First-principles data

| Crystal | Space group | Case | experimental value | Functional | Remark | Result |
|---|---|---|---|---|---|---|
| Cu4S3Se | P-4m2 | - | - | PBEsol | - | elastic constant C$_{33}$ 102.7 GPa; elastic constant C$_{44}$ 22.68 GPa; polycrystalline Poisson's ratio ν (Hill average) 0.427; longitudinal sound velocity v$_l$ (polycrystalline) 4.702 km/s; transverse elastic wave velocity in the polycrystal 1.679 km/s; Debye temperature Θ$_D$ from the average sound velocity 218.6 K |
| Lu4ScCd5 | P4/mmm | - | - | PET-OMat-S (machine-learned potential) | - | VRH shear modulus G 32.21 GPa; E$_{VRH}$ 82.08 GPa; elastic constant C$_{11}$ 83.03 GPa; elastic constant C$_{12}$ 49.01 GPa; elastic constant C$_{13}$ 49.43 GPa; elastic constant C$_{33}$ 83.15 GPa |
| SiP2O6F2 | P-3 | +1.5% biaxial strain in the (0001) plane, other dimensions held | - | rev-vdW-DF2 | - | strain energy E$_s$ 1.624 meV atom⁻¹; half-trace of the in-plane stress tensor (compression negative) 2.168 GPa |
| TaIrCo4 | F-43m | +1.5% biaxial strain in the (001) plane | - | PBEsol+DMFT | - | largest long-lived d-shell local moment in the paramagnetic state 0.562 μ_B; largest unscreened (instantaneous) d-shell local moment 1.532 μ_B; quasiparticle mass enhancement 1.758 |
| monoclinic Na$_2$SiN$_2$ | #12 | - | - | PBEsol | without LO-TO splitting | highest-frequency Γ mode without LO–TO splitting 1238 cm-1 |
| cubic InWBa$_2$O$_6$ | #225 | keeping the Ba$_2$WAlO$_6$ lattice | - | PBEsol | - | calculated band-gap energy 0.00 eV |
| tetragonal Ga$_2$Sc$_2$YN$_5$ | #139 | - | - | LDA | doubtful: the gap is so narrow that the bands may be crossed or inverted | calculated minimum direct energy gap 0.107 eV |
| gamma-GaSe | R3m | - | GaSe (hexagonal, P63/mmc): electron mass = 0.5 m_e (in the basal plane) | r2SCAN+D3(BJ) | - | average electron effective mass 0.14 m₀ |
| rhombohedral Mo$_2$Ti$_2$Nb$_3$ | #166 | - | - | BEEF-vdW | - | density of states N(E) averaged over approximately E$_F$ ± 0.2 eV 1.173 states/eV per atom |
| tetragonal Cu$_3$Ag$_5$ | #123 | - | - | PET-MAD-S 1.6 (machine-learned potential) | without LO-TO splitting | highest-frequency Γ mode without LO–TO splitting 217 cm-1 |
| monoclinic Ag$_6$Au$_2$V | #12 | - | - | MACE-MPA-0 (machine-learned potential) | not the ground state | VRH shear modulus G 27.74 GPa; E$_{VRH}$ 75.49 GPa; polycrystalline Poisson's ratio ν (Hill average) 0.361; longitudinal sound velocity v$_l$ (polycrystalline) 3.346 km/s; transverse elastic wave velocity in the polycrystal 1.562 km/s; Debye temperature Θ$_D$ from the average sound velocity 200.8 K |
| tetragonal Ni$_9$PtFe$_2$ | #123 | - | - | v2-sregTM | - | density of states N(E) averaged over approximately E$_F$ ± 0.4 eV 0.926 states/eV per atom; spin polarisation near the Fermi level -56.86 %; largest single-site spin moment (m$_{max}$) 2.910 μ_B |
| hexagonal ordered Zr$_2$CTe$_{0.5}$Se$_{0.5}$ | #187 | - | - | HSE06 | - | calculated band-gap energy 0.00 eV |
| tetragonal InFe$_6$Ge | #123 | - | - | MACE-MPA-0 (machine-learned potential) | - | average volume per atom 13.1 Å^3/atom |
| TaCuGa2 | P4/mmm | - | - | MS2 | - | E$_{form}$ -0.24 eV/atom |
| hexagonal PdRbCsGe$_2$ | #187 | - | - | PBEsol | - | bulk elastic modulus 18 GPa |
| Ir7Ni3 | C2/m | +2.25% biaxial strain in the (001) plane | - | PBEsol | - | density of states N(E) averaged over approximately E$_F$ ± 0.2 eV 1.598 states/eV per atom; spin polarisation near the Fermi level 1.95 %; largest single-site spin moment (m$_{max}$) 0.302 μ_B; strain energy E$_s$ 22.63 meV atom⁻¹; half-trace of the in-plane stress tensor (compression negative) 12.15 GPa |
| tetragonal Nb$_5$S$_2$ | #139 | - | - | vdW-DF3-opt1 | - | E$_{form}$ -0.66 eV/atom |
| monoclinic SnPbSe$_2$ | #11 | keeping the PbSnS$_2$ lattice | - | GW (G0W0 from HSE06) | - | calculated band-gap energy 0.26 eV |
| 3R-Ta2CS2 | R-3m | +1% biaxial strain in the (0001) plane | - | HSE06+D3(BJ) | - | calculated band-gap energy 0.00 eV |
| Rb2NaSbO4 | I-4 | - | - | r2SCAN | - | E$_{form}$ -1.72 eV/atom |
| tetragonal Cu$_3$CS$_4$ | #121 | +1% strain applied along the [001] axis | - | HISS | - | average volume per atom 15.5 Å^3/atom |
| orthorhombic ordered W$_{0.5}$Mo$_{0.5}$IrCo$_2$ | #38 | - | - | mBEEF | - | average volume per atom 12.4 Å^3/atom |
| MgCu5S5Se | P3m1 | +0.75% biaxial strain in the (0001) plane | - | HSE06 | - | calculated band-gap energy 0.00 eV |
| monoclinic MoMnO$_4$ | #15 | - | MoMnO4 (C2/m): formation enthalpy = -2.058 eV/atom (298 K, solution calorimetry) | rVV10 | not the ground state | E$_{form}$ -1.96 eV/atom |
| orthorhombic NbCs$_3$O$_4$ | #44 | -0.75% equibiaxial strain in (001) | - | HSE06 | - | calculated band-gap energy 4.79 eV |
| monoclinic C$_{24}$F$_{16}$N$_2$ | #14 | - | - | LDA | - | average electron effective mass 6.60 m₀ |
| tetragonal CHN | #107 | - | - | HSE06+D3(BJ) | doubtful: it includes the strain energy of another functional's geometry | E$_{form}$ 0.31 eV/atom |
| orthorhombic Al$_5$Cu$_2$NiCoRu | #38 | -1.2% strain applied along the [001] axis | - | HSE06 | - | calculated band-gap energy 0.00 eV |
| orthorhombic LiAgSc$_2$ | #63 | - | - | PET-OMat-S (machine-learned potential) | - | average volume per atom 20.3 Å^3/atom |
| monoclinic HfAg$_2$S$_2$Se | #12 | - | - | PBEsol | - | average volume per atom 21.6 Å^3/atom |
| LaFe4Al8 | I4/mmm | -2.25% biaxial strain in the (001) plane | - | PBEsol+SOC | - | net spin moment 0.40 μ_B/atom |